First-principles data

When a single Co adatom on Pd-substituted Ru(0001) (Pd in 1/4 of the top layer) is calculated with transition-state theory on r2SCAN+rVV10 (remark: not checked against measurements; the added element's arrangement is assumed), the rate per path of hopping in the easiest direction (25 °C) is 13000 s⁻¹, the rate per path of hopping in the easiest direction (100 °C) is 620000 s⁻¹, the rate per path of hopping in the easiest direction (250 °C) is 5e+07 s⁻¹ and the rate per path of hopping in the easiest direction (400 °C) is 5.8e+08 s⁻¹.
We ran transition-state theory on RPBE with r2SCAN+rVV10's prefactor on a single Co adatom on Ti-substituted Al(111) (Ti in 1/4 of the top layer) (remark: not checked against measurements; the adatom is metastable, as it's lower once it enters or rearranges the surface; functionals disagree on its spin; the added element's arrangement is assumed) and found that its rate per path of hopping in the easiest direction (25 °C) is 88000 s⁻¹, its rate per path of hopping in the easiest direction (100 °C) is 2.7e+06 s⁻¹, its rate per path of hopping in the easiest direction (250 °C) is 1.3e+08 s⁻¹ and its rate per path of hopping in the easiest direction (400 °C) is 1.1e+09 s⁻¹.